Calculated properties

Q: What does r²SCAN give for Pd$_{8}$TeSe$_{2}$ (C2/m, no. 12)?
A: The Se 4p PDOS per atom integrated over occupied states is 4.2 and the occupied Se 4p band center relative to the Fermi level is -5.54 eV.

Task: estimate the r²SCAN result for La$_{8}$NiRuRh$_{2}$ (P2/m, no. 10).
Answer: Ru 4d PDOS per atom integrated over occupied states 7.4, occupied Ru 4d band center relative to the Fermi level -2.21 eV, Rh 4d PDOS per atom integrated over occupied states 8.3 and occupied Rh 4d band center relative to the Fermi level -2.95 eV

Q: What does r2SCAN+U give for InNp$_{2}$F$_{8}$ (C2/m, no. 12)?
A: The Np 5f PDOS per atom integrated over occupied states is 3.8, the occupied Np 5f band center relative to the valence band maximum is -1.34 eV, the F 2p PDOS per atom integrated over occupied states is 5.5 and the occupied F 2p band center relative to the valence band maximum is -5.45 eV.

Task: estimate the r2SCAN+rVV10 result for HoZrSb (I4/mmm).
Answer: Sb 5p PDOS per atom integrated over occupied states 3.7 and occupied Sb 5p band center relative to the Fermi level -3.31 eV

Q: What does r²SCAN give for Sr$_{3}$InGaSi$_{2}$ (Imm2, no. 44)?
A: The In 5s PDOS per atom integrated over occupied states is 1.2, the occupied In 5s band center relative to the Fermi level is -6.19 eV, the In 5p PDOS per atom integrated over occupied states is 2.5, the occupied In 5p band center relative to the Fermi level is -2.65 eV, the Ga 4s PDOS per atom integrated over occupied states is 1.2 and the occupied Ga 4s band center relative to the Fermi level is -6.91 eV.

Q: What does r2SCAN+rVV10 give for C$_{17}$H$_{16}$O$_{2}$ (P-1, no. 2)?
A: The C 2p PDOS per atom integrated over occupied states is 2.8, the occupied C 2p band center relative to the valence band maximum is -4.75 eV, the H 1s PDOS per atom integrated over occupied states is 0.7, the occupied H 1s band center relative to the valence band maximum is -5.29 eV, the O 2p PDOS per atom integrated over occupied states is 4.4 and the occupied O 2p band center relative to the valence band maximum is -3.85 eV.

Q: What does r²SCAN give for In$_{3}$SeS$_{3}$ (I-43m, no. 217)?
A: The In 5s PDOS per atom integrated over occupied states is 1.1, the occupied In 5s band center relative to the Fermi level is -6.15 eV, the In 5p PDOS per atom integrated over occupied states is 1.5, the Se 4p PDOS per atom integrated over occupied states is 4.4, the occupied Se 4p band center relative to the Fermi level is -3.29 eV and the S 3p PDOS per atom integrated over occupied states is 4.6.

Q: What does r²SCAN give for SrAg$_{4}$In$_{4}$ (I4/m, no. 87)?
A: The Ag 4d PDOS per atom integrated over occupied states is 9.8, the occupied Ag 4d band center relative to the Fermi level is -5.01 eV, the In 5s PDOS per atom integrated over occupied states is 1.4, the occupied In 5s band center relative to the Fermi level is -5.08 eV, the In 5p PDOS per atom integrated over occupied states is 2.2 and the occupied In 5p band center relative to the Fermi level is -2.87 eV.

Q: What does r²SCAN give for Fe4Ni5Rh2 (P-1)?
A: The Fe 3d PDOS per atom integrated over occupied states is 6.6, the occupied Fe 3d band center relative to the Fermi level is -3.22 eV, the Ni 3d PDOS per atom integrated over occupied states is 8.8, the occupied Ni 3d band center relative to the Fermi level is -2.24 eV, the Rh 4d PDOS per atom integrated over occupied states is 8.4 and the occupied Rh 4d band center relative to the Fermi level is -3.02 eV.

Task: estimate the r2SCAN+rVV10 result for C$_{11}$H$_{16}$N$_{4}$O (P-1, no. 2).
Answer: C 2p PDOS per atom integrated over occupied states 2.8, occupied C 2p band center relative to the valence band maximum -5.14 eV, H 1s PDOS per atom integrated over occupied states 0.6, occupied H 1s band center relative to the valence band maximum -5.51 eV, O 2p PDOS per atom integrated over occupied states 4.8 and occupied O 2p band center relative to the valence band maximum -3.82 eV

Task: estimate the r2SCAN+rVV10 result for C$_{6}$H$_{6}$N$_{4}$O$_{8}$ (P-1, no. 2).
Answer: N 2p PDOS per atom integrated over occupied states 2.4 and occupied N 2p band center relative to the valence band maximum -5.86 eV

Q: What does r²SCAN give for Mg3(AsO4)2 (Cmce)?
A: The As 4s PDOS per atom integrated over occupied states is 0.5, the occupied As 4s band center relative to the valence band maximum is -8.64 eV, the As 4p PDOS per atom integrated over occupied states is 1.2, the occupied As 4p band center relative to the valence band maximum is -4.96 eV, the O 2p PDOS per atom integrated over occupied states is 5.2 and the occupied O 2p band center relative to the valence band maximum is -2.53 eV.

Q: What does r²SCAN give for LaZn5Ga7 (Imm2)?
A: The Ga 4s PDOS per atom integrated over occupied states is 1.3, the occupied Ga 4s band center relative to the Fermi level is -6.17 eV, the Ga 4p PDOS per atom integrated over occupied states is 2.3 and the occupied Ga 4p band center relative to the Fermi level is -4.11 eV.

Task: estimate the r²SCAN result for La$_{2}$NiScS$_{5}$ (Cmc2$_{1}$, no. 36).
Answer: S 3p PDOS per atom integrated over occupied states 4.7 and occupied S 3p band center relative to the Fermi level -3.64 eV

Q: What does r²SCAN give for TlMnIO$_{6}$ (P312, no. 149)?
A: The I 5p PDOS per atom integrated over occupied states is 1.5, the occupied I 5p band center relative to the valence band maximum is -6.77 eV, the O 2p PDOS per atom integrated over occupied states is 4.9 and the occupied O 2p band center relative to the valence band maximum is -3.15 eV.

Task: estimate the r²SCAN result for Mg$_{3}$MnTa$_{2}$N$_{6}$ (C2/m, no. 12).
Answer: Mn 3d PDOS per atom integrated over occupied states 5.3, occupied Mn 3d band center relative to the Fermi level -2.86 eV, Ta 5d PDOS per atom integrated over occupied states 2.7, occupied Ta 5d band center relative to the Fermi level -5.30 eV, N 2p PDOS per atom integrated over occupied states 4.5 and occupied N 2p band center relative to the Fermi level -4.25 eV